orthorhombic HoNiO3 / r2SCAN+DMFT at 600 K, paramagnetic (remark: 4f moments left out; 4f levels left out) / equal-time local moment from DMFT 1.36 Bohr magnetons / DMFT local moment m_loc on long timescales 0.63 Bohr magnetons / DMFT bandgap Eg in the PM phase 0.0 eV